First-principles data

Ru6ScP4 (P-6m2) was studied in DFT (r2SCAN), where its dω/dP of the highest-frequency phonon equals 3.1 cm-1/GPa, its Grüneisen parameter γ_i of the highest-wavenumber mode equals 1.73, its minimum of −∂ln ω_i/∂ln V over modes with ω_i ≥ 50 cm-1 equals 1.22 and its bulk modulus equals 254 GPa.

Within r2SCAN+rVV10, anti-Th3P4-type Nd4Sb3 is found to have a dω/dP of the highest-frequency phonon of 3.9 cm-1/GPa, a Grüneisen parameter γ_i of the highest-wavenumber mode of 1.70, a minimum of −∂ln ω_i/∂ln V over modes with ω_i ≥ 50 cm-1 of 0.4 and a bulk modulus of 66 GPa.

Al2CoMn (P4/mmm) was studied in DFT (r2SCAN), where its dω/dP of the highest-frequency phonon equals 6.7 cm-1/GPa, its Grüneisen parameter γ_i of the highest-wavenumber mode equals 2.24, its minimum of −∂ln ω_i/∂ln V over modes with ω_i ≥ 50 cm-1 equals 1.32 and its bulk modulus equals 119 GPa.

Within DFT (r2SCAN), Mg5CaS6 (C2/m) is found to have a dω/dP of the highest-frequency phonon of 4.5 cm-1/GPa, a Grüneisen parameter γ_i of the highest-wavenumber mode of 0.97, a minimum of −∂ln ω_i/∂ln V over modes with ω_i ≥ 50 cm-1 of 0.92 and a bulk modulus of 75 GPa.

Within DFT (r2SCAN), C15 CaPd2 (Fd-3m) is found to have a dω/dP of the highest-frequency phonon of 5.8 cm-1/GPa, a Grüneisen parameter γ_i of the highest-wavenumber mode of 2.39, a minimum of −∂ln ω_i/∂ln V over modes with ω_i ≥ 50 cm-1 of -0.1 and a bulk modulus of 104 GPa.

Within r2SCAN+rVV10, InLaTe2 (Amm2) is found to have a dω/dP of the highest-frequency phonon of 3.6 cm-1/GPa, a Grüneisen parameter γ_i of the highest-wavenumber mode of 1.20, a minimum of −∂ln ω_i/∂ln V over modes with ω_i ≥ 50 cm-1 of 1.1 and a bulk modulus of 52 GPa.

Be2Si2AsP3 (C2) was studied in DFT (r2SCAN), where its dω/dP of the highest-frequency phonon equals 8.8 cm-1/GPa, its Grüneisen parameter γ_i of the highest-wavenumber mode equals 1.42, its minimum of −∂ln ω_i/∂ln V over modes with ω_i ≥ 50 cm-1 equals -0.51 and its bulk modulus equals 96 GPa.

Within DFT (r2SCAN), Mg2GeSiN4 (Pmn2_1) is found to have a dω/dP of the highest-frequency phonon of 4.9 cm-1/GPa, a Grüneisen parameter γ_i of the highest-wavenumber mode of 0.98, a minimum of −∂ln ω_i/∂ln V over modes with ω_i ≥ 50 cm-1 of -0.5 and a bulk modulus of 174 GPa.

ordered Cd0.5Zn0.5Te (I-42d) was studied in r2SCAN+rVV10, where its dω/dP of the highest-frequency phonon equals 7.9 cm-1/GPa, its Grüneisen parameter γ_i of the highest-wavenumber mode equals 2.06, its minimum of −∂ln ω_i/∂ln V over modes with ω_i ≥ 50 cm-1 equals -0.7 and its bulk modulus equals 47 GPa.

Within DFT (r2SCAN), Gd4Ba3O9 (R32) is found to have a dω/dP of the highest-frequency phonon of 7.8 cm-1/GPa, a Grüneisen parameter γ_i of the highest-wavenumber mode of 1.29, a minimum of −∂ln ω_i/∂ln V over modes with ω_i ≥ 50 cm-1 of 0.3 and a bulk modulus of 106 GPa.

Nb2La3N6 (I4/mmm) was studied in DFT (r2SCAN), where its dω/dP of the highest-frequency phonon equals 2.4 cm-1/GPa, its Grüneisen parameter γ_i of the highest-wavenumber mode equals 0.54, its minimum of −∂ln ω_i/∂ln V over modes with ω_i ≥ 50 cm-1 equals 0.29 and its bulk modulus equals 165 GPa.

ThSi2-type YSi2 (I4_1/amd) was studied in DFT (r2SCAN) (remark: In frozen waves, with the same functional and other k-points, the mode nearest to the one at 298 cm⁻¹ lies at 273, so that frequency is doubtful), where its dω/dP of the highest-frequency phonon equals 9.6 cm-1/GPa, its Grüneisen parameter γ_i of the highest-wavenumber mode equals 2.06, its minimum of −∂ln ω_i/∂ln V over modes with ω_i ≥ 50 cm-1 equals 1.23 and its bulk modulus equals 92 GPa.